DFT results

Formula  Symmetry  Case  Theory  Maximum dynamically screened moment of a d shell in the paramagnetic state [μ_B]  Maximum short-time (τ = 0) d-shell moment [μ_B]
AlFeHfPd  I-4m2, No. 119  neutral Pd vacancy (V_Pd), supercell size: 32 atoms  PBEsol+DMFT  1.440  2.083
Hf5N6Nb  R32, No. 155  -  PBEsol+DMFT  0.097  1.591
L10 AlTi  -  As substituting for Al (As_Al), 6.25% As doping  PBEsol+DMFT  0.272  1.656
O3VY  Pnma, No. 62  -  PBEsol+DMFT  1.899  2.127
Ir2Se3Te3V  Cm, No. 8  -  PBEsol+DMFT  2.236  2.666
ScInCrF6  C2  (100) surface, 5.8 Å film  PBEsol+DMFT  3.920  3.948
CaO5V2  P21/m, No. 11  Lu substituting for Ca (Lu_Ca), sublattice concentration 1/4  PBEsol+DMFT  1.219  1.728
Ca2O7Ru2  Imma, No. 74  Fe substituting for Ru (Fe_Ru) (site 1 of 2), sublattice concentration 1/8  PBEsol+DMFT  3.034  3.271